Calculated properties

At the DFT (PBEsol) level, a neutral Te vacancy (next to 3 Cd and 1 Mg) in MgCd2HgTe4 (Pm) (32-atom cell, from the pure elements) shows a formation energy E_f of 2.8 eV. At the hybrid DFT (HSE06) level, sodium lithium platinum oxide (Na3LiPtO4) (Cm) shows an alloy formation enthalpy from the I4/m parent compounds Li4PtO4 and Na4PtO4 of 20.02 meV per atom. At the DFT (r2SCAN) level, TiRh (Cmcm) shows a calculated band gap Eg of 0.0 eV. Experimentally, TiRh (phase not stated) has a band gap of 0 eV (a metal, no gap). According to PET-OMat-S (machine-learned potential), LaRhSn2 intermetallic (Cmcm) has a volume of 25 Å^3/atom. According to DFT (PBEsol), a (110) slab of cobalt silicide (Co8Si) (I4/mmm) (t_film = 5.2 Å) has an E_surf of 3.1 J m-2. At the HISS level, the (001) surface of Ti3Zn2N (P4132) (6.8 Å film) shows a calculated band gap Eg of 0.0 eV. At the WC level, Hf substituting for Ti in Ti2Co3Ni (R-3m) (1 in 8) (remark: doubtful: it includes the strain energy of another functional's geometry) shows a substitution energy E_sub of 0.2 eV. At the OFR2 level, Pb substituting for Ag (next to 10 Ag and 2 Sn) in Ag8Sn (I4/mmm) (1 in 24) (remark: doubtful: it includes the strain energy of another functional's geometry) shows a substitution energy E_sub of 0.7 eV. At the DFT (r2SCAN) level, the neutral point defect V_{Au} (next to 6 Au, 4 Cu and 2 Ga) in Au6Cu3Ga2 intermetallic (P-1) (33-atom simulation cell) shows a mean radial shift ⟨Δr⟩ of the defect's first neighbours (negative if inward) of -0.193 angstrom and a maximum host-atom displacement Δr_max of 1.499 angstrom. At the LDA+U level, a (110) slab of potassium plutonium chloride (K2PuCl6) (C2/m) (t_film = 5.9 Å) (remark: doubtful: it includes the strain energy of another functional's geometry) shows an E_surf of 0.1 J m-2. At the PET-OMat-S (machine-learned potential) level, Pd8SbTe2 (C2/m) (remark: without LO-TO splitting) shows a highest optical phonon frequency at Γ of 181 cm-1. According to BEEF-vdW, CaBi intermetallic (P4/mmm) has a DOS near EF (about ±0.2 eV) of 0.410 states/eV per atom and a mean carrier speed at the Fermi energy of 10.05 10⁵ m/s. At the DFT (PBEsol) level, a (110) slab of zirconium aluminum molybdenum nitride (ZrAlMoN3) (I4mm) (t_film = 6.5 Å) shows a calculated band gap Eg of 0.0 eV. At the DFT (LDA) level, TiMnS4 (P2/m) (remark: doubtful: it includes the strain energy of another functional's geometry) shows an E_f of -1.0 eV per atom. At the r2SCAN+SOC level, the neutral point defect V_{La} (next to 3 As, 1 S and 2 Te) in As2 La4 S1 Te1 (Imma) (32-atom simulation cell, with respect to the elemental phases) (remark: doubtful: it includes the strain energy of another functional's geometry) shows a formation energy E_f of 3.2 eV. At the DFT (PBEsol) level, CaLaCo4 intermetallic (F-43m) shows a DOS near EF (about ±0.4 eV) of 1.366 states/eV per atom, a spin polarisation of the electronic states near the Fermi level of -50.56 % and a highest spin moment of any atom of 0.864 μB. According to HSEsol, a (100) slab of MoSn5 intermetallic (I4/mcm) (t_film = 3.6 Å) has an E_vac − EF of 4.5 eV. At the DFT (PBEsol) level, the neutral point defect Se_{Au} in Au1 Cs5 O2 Se1 (P4/mmm) (36-atom simulation cell, with respect to the elemental phases) shows a formation energy E_f of 0.1 eV. According to DFT (LDA), MnNi2 intermetallic (I41/amd) (remark: doubtful: it includes the strain energy of another functional's geometry) has an E_f of 0.1 eV per atom. According to DFT (PBEsol), the (100) surface of Pb2HgS3 (C2/m) (6.0 Å film) has an E_surf of 0.5 J m-2. At the DFT (LDA) level, the (001) Sc3 Se1 Si1 surface (P21/m) (t_film = 15.1 Å) shows a DOS near EF (about ±0.2 eV) of 0.835 states/eV per atom. According to hybrid DFT (HSE06), the point defect Mg_{Co} in cobalt nickel silicide (CoNiSi) (Pnma) (1 in every 8 substituted) (remark: doubtful: it includes the strain energy of another functional's geometry) has a substitution energy E_sub of -0.4 eV. At the DFT (r2SCAN) level, a slab cut parallel to the (100) plane of barium copper germanide (BaCuGe3) (thickness t ≈ 9 Å (ordered-cell indices)) shows an E_vac − EF of 3.6 eV. At the DFT (LDA) level, a (001) slab of lead oxide (Pb2O3) (P21/c) (t_film = 10.8 Å) shows a conduction band minimum below the vacuum level of 5.1 eV. At the DFT (r2SCAN) level, the point defect Ga_{Sn} (7-fold site) in Co3Sn7 intermetallic (Im-3m) (1 in every 28 substituted) shows a DOS near EF (about ±0.4 eV) of 0.389 states/eV per atom. At the hybrid DFT (HSE06) level, a (001) slab of LaGa3 intermetallic (C2/m) (t_film = 20.8 Å) shows a DOS near EF (about ±0.2 eV) of 0.227 states/eV per atom. At the DFT (r2SCAN) level, a (111) slab of barium iridium oxide (Ba2IrO6) (Fm-3m) (t_film = 14.0 Å) shows a DOS near EF (about ±0.2 eV) of 0.700 states/eV per atom. At the DFT (PBEsol) level, a neutral La vacancy (15-fold site) in La2AlSi (Pmc21) (32-atom cell) shows a DOS near EF (about ±0.4 eV) of 0.909 states/eV per atom. According to PET-OMAD-S (machine-learned potential), GaAl4P2As3 (R3m) has a volume of 22 Å^3/atom. According to hybrid DFT (HSE06), a (110) slab of Ir5Co4 intermetallic (I4/mmm) (t_film = 11.0 Å) (remark: not the ground state) has a calculated band gap Eg of 0.0 eV. According to HISS, the (110) surface of HfTi3Cu2 (P4mm) (6.3 Å film) has a calculated band gap Eg of 0.0 eV. According to MACE-MPA-0 (machine-learned potential), Zr2Au2In intermetallic (P42/mnm) has a volume of 21 Å^3/atom.